Computed values

an O vacancy with added N near the interface of amorphous Al2O3 on amorphous InGa3Zn2O8, 0.3 Å into the amorphous InGa3Zn2O8 from interface 1 by TASK (remark: one site in one model; the glass itself may hold the carrier; includes a wider rearrangement of the stack; the same calculation in HSE06 missed its lab check) -> (+2/0) charge transition level above the VBM of amorphous InGa₃Zn₂O₈ 0.90 eV
amorphous InGaZnO₄ quenched at 270 K/ps, O atom (bonded to 1 In and 2 Ga; 3.45 Å from the defect) at an O vacancy (charge +2; the missing O was bonded to 2 Ga and 1 Zn; nearest metals Ga at 2.1 Å, Ga at 2.7 Å, Zn at 2.7 Å, Ga at 3.4 Å and Zn at 3.9 Å) by HSE06 on r2SCAN geometries (remark: such values missed their lab check; a learned potential made the glass) -> ¹⁷O C_Q -5.18 MHz
the aqueous cleavage of the Si-O bond of Si(OSi(OH)3)2F-OSi(OH)3 (a cluster model of SiO2) by HF, 3 further explicit waters, etchant at 1 mol/L, associative path by PBE0-D3(BJ)/SMD//B3LYP-D4 (remark: this method missed its lab check; the change with temperature is unreliable) -> log10 of the Eyring rate constant per bond (s⁻¹) at 80 °C and 1 M etchant 3.2
Si, vanadium interstitial, charge 0, spin 5/2, about Td symmetry, nucleus: V with 10 Si at 2.49 to 2.73 Å, part of the defect and with the most spin by r2SCAN on HSE06 geometries (remark: transition-metal guests' couplings missed their lab check; the ground state is unsure; the orbital term is left out, and may be large) -> ⁵¹V isotropic HFCC -8.26 MHz, axial anisotropy (A∥ − A_iso)/2 of the ⁵¹V hyperfine tensor 0.00 MHz
substitutional silicon impurity on a host site 2.2 Å below the stepped (211) face of rhodium by rev-vdW-DF2 (remark: this method missed its lab check on pure metals) -> formation energy of substitutional Si on the Rh site (referenced to the elemental solids) -1.58 eV, seg. energy (ref. like site at depth 4.5 Å, negative favors this site) -0.47 eV
the reaction NH2NH* → NH2N* + H* on Mo/N-terminated β-Mo2N(001) by RPBE//rev-vdW-DF2 (remark: not checked against measurements) -> ΔE of reaction with adsorbates at infinite separation -0.02 eV
aqueous-phase attack of the HF₂⁻ ion that cleaves the Si–N bond of Si(NHSiH₃)₃-NH₂ (a cluster representing silicon nitride), 3 extra explicit H2O, [etchant] = 1 M, associative pathway by PBE0-D3(BJ)/SMD//B3LYP-D4 (remark: this method missed its lab check; ωB97M-V's Si-N barriers are far below those from measured etch rates) -> Gibbs free energy barrier at 25 °C (largest rise from the reactants or any preceding minimum) 42.8 kJ mol⁻¹, log10 of the Eyring rate constant per bond (s⁻¹) at 25 °C and 1 M etchant 5.3
W (space group Im3̄m), unsupported nanowire of diameter 0.8 nm with its axis along [110], made, periodic cell containing 14 atoms by RPBE on rescaled r2SCAN geometries (remark: functionals differ widely on its moments) -> DOS at EF 1.24 states/(eV atom)
the aqueous reaction H2O + SiH2(SiH3)2 → SiH(OH)(SiH3)2 + H2, undissociated molecules at 1 mol/L in pure water, no explicit solvent by LC-ωPBE-D3(BJ)/SMD//B3LYP-D4 (remark: checked against only a few measurements) -> Gibbs free energy change for the reaction at 25 °C -37.4 kJ mol⁻¹
the reaction Ir(acac)(CO)2* → Ir(acac)(CO)* + CO* on Si-terminated IrSi(011) (axes b < a < c) precovered with 6.4 Cl per nm², 1.57 nm² cell, acac: acetylacetonate by optB88-vdW//rev-vdW-DF2 (remark: the same calculation in rev-vdW-DF2 missed its lab check on clean surfaces' barriers; the surface itself rearranges; the layer rearranges into a higher form than its reference, and a lower one may exist) -> activation energy from the adsorbed reactant 0.24 eV, TS energy vs. gas-phase reactant -1.08 eV, ΔΔE_TS (covered − clean, each vs. gas phase) 1.23 eV
Si(001)/Si₄O₅N₂ interface, Si dangling bond (backed by three Si, a model of the Pb1 centre) near the interface, 1.0 Å into the Si from interface 2, total charge 0, reaction: Si-H → bare Si + H in a nearby bond by HSE06 + transition-state theory with a kT/h prefactor (remark: one path at one site in one model; the products have a lower arrangement; this method missed its lab check) -> decadic logarithm of the ZPVE-corrected rate constant of the reverse reaction in s⁻¹ at 125 °C 9.3, decadic logarithm of the ZPVE-corrected rate constant of the reverse reaction in s⁻¹ at 400 °C 11.0
gaseous Ir(PF3)3, name: tris(trifluorophosphine)iridium by ωB97M-V//ωB97X-D3(BJ) -> Ir 5d contribution to the orbital from which the electron is removed in vertical ionisation 34 %, P 3p contribution to the orbital from which the electron is removed in vertical ionisation 23 %, P 3s contribution to the orbital from which the electron is removed in vertical ionisation 16 %, F 2p contribution to the orbital from which the electron is removed in vertical ionisation 9 %, Ir 6s contribution to the orbital from which the electron is removed in vertical ionisation 6 %, hole-orbital weight outside the occupied free-atom shells (vertical ionization) 10 %
non-crystalline In–Ga–Zn oxide with [In]:[Ga]:[Zn] = 2:1:1, In atom (bonded to 6 O; 3.75 Å from the defect) at an O vacancy (charge 0; the missing O was bonded to 3 In; nearest metals In at 1.7 Å, In at 1.9 Å, In at 2.3 Å, In at 3.1 Å and Ga at 3.3 Å) by LAK on r2SCAN geometries (remark: such values missed their lab check, which had only other elements; a learned potential made the glass; the sign means little, as η is near 1) -> C_Q(¹¹⁵In) 115 MHz
H₂O* + O* → 2 OH* on the Mo(321) surface by RPBE//rev-vdW-DF2 (remark: not checked against measurements) -> ΔE of reaction with adsorbates at infinite separation -1.00 eV
bare Cu(111), reaction HBpin → C6H12BO2* + H* (by C-H scission; HBpin = pinacolborane), 0.88 nm² cell by r2SCAN+rVV10 (remark: not checked against measurements) -> energy of the adsorbed products relative to the separated reactants -0.07 eV
OH-functionalized amorphous SiO₂ at 4.1 OH/nm², etch step (*O)2SiF2 + H(g) → (*O)SiF2• + *OH (H• breaking the Si-O back bond, from the O side; once the site has reacted with 1 HF), starting coordination of one Si at the site: 2 F at 1.57, 1.58 Å + 2 O at 1.60, 1.61 Å, scissile bond 1.61 Å, A_cell = 1.45 nm² by HSE06-D3(BJ)//r2SCAN+rVV10 with a CCSD(T) cluster correction (remark: not checked against measurements; one patch of a glass that a learned potential made; one site of one small amorphous model; the surface is metastable, as it has a lower form) -> initial-state adsorption energy Ead (negative for binding) 0.00 eV, energy change on forming the product from the separated reactants 0.63 eV
gas-phase ion-pair dissociation e⁻ + TiCl₃(OSiH₃) → TiCl₂(OSiH₃)⁺ + Cl⁻ + e⁻ by B2GP-PLYP-D3(BJ)//ωB97X-D3(BJ) (remark: not checked against measurements) -> thermochemical reaction threshold ΔE(0 K) 8.71 eV
amorphous Si3N4, one Kr atom by r2SCAN+rVV10 (remark: not checked against measurements; a learned potential made the glass; in some cells a lower path may be missing) -> median permeation activation energy EP (5 cells, maximum along the most favorable pathway through the glass, measured from the free gas) 9.01 eV, ZPE-corrected permeation barrier (highest point on the lowest-barrier path through the glass, relative to the free gas, median of 5 cells) 9.04 eV, median percolation barrier for diffusion through 5 glass cells, each measured from its deepest site 7.04 eV, ZPVE-corrected diffusion energy barrier (top of the easiest percolation path through the glass, lowest-energy site taken as zero, median over 5 cells) 7.04 eV
rutile SnO2 (space group P42/mnm), Ga on Sn's site, charge -1, no free-carrier scattering, 1e20 defects/cm³, averaged over directions by PBEsol (partly with r2SCAN force constants) + T-matrix and Boltzmann transport (remark: the same calculation in r2SCAN missed its lab check on dopants that give free carriers; the defect's scattering is probably a little low) -> LTC at 300 K with a 20 nm boundary MFP 10.3 W/m·K, LTC at 300 K with a 100 nm boundary MFP 19.0 W/m·K, LTC at 300 K with a 1000 nm boundary MFP 28.9 W/m·K
non-crystalline In–Ga–Zn oxide with [In]:[Ga]:[Zn] = 4:1:1, In atom (bonded to 5 O; 3.96 Å from the defect) at interstitial H (charge +1; as a hydroxyl; nearest metals In at 2.7 Å, In at 2.7 Å, In at 2.8 Å, In at 3.0 Å and In at 3.1 Å) by HSE06 on r2SCAN geometries (remark: such values missed their lab check, which had only other elements; a learned potential made the glass; the structure isn't a minimum in HSE06; includes a lasting rearrangement of the glass) -> C_Q(¹¹⁵In) 217 MHz
MoC (space group P6̄m2), Ru diffusion by exchange with a vacancy, substitutional on the Mo site, paired with V_Mo by r2SCAN (remark: not checked against measurements; activation energies built on it missed their lab check) -> diffusion barrier along [001] 3.34 eV, Em (3D), upper bound 3.69 eV, highest saddle-point energy for solute jumps, relative to the most stable solute–vacancy pair 2.13 eV
clean Si-Co-Si trilayer-terminated CoSi₂(111), C atom (bonded to 2 H, N and C; one of 4 alike) of intact adsorbed SiH2(NEt2)2, surface coverage 0.91 nm⁻² by r2SCAN ΔSCF on r2SCAN+rVV10 geometries (remark: its lab check passed, but had no case like this; partly dissociated, with a bond stretched by over 18%; at best metastable, as a reacted form is lower) -> binding energy of the C 1s photoemission line (zero at the Fermi level, calibrated using one measured line) 285.35 eV
Ga₂O₃ (amorphous), O atom (bonded to 3 Ga; 3.75 Å from the defect) at interstitial H (charge -1; as a hydroxyl; nearest metals Ga at 2.5 Å, Ga at 2.5 Å, Ga at 2.6 Å, Ga at 2.7 Å and Ga at 2.7 Å) by LAK on r2SCAN geometries (remark: such values missed their lab check; a learned potential made the glass; metals trap two of the electrons, and in HSE06 such forms are almost never as stable as charge +1; includes a lasting rearrangement of the glass) -> ¹⁷O C_Q 5.55 MHz
gas-phase dissociation ZrH(NHMe)3 → ZrH(NHMe)2 + NHMe by r2SCAN-D4//ωB97X-D3(BJ) (remark: not checked against measurements) -> BDE at 0 K 3.87 eV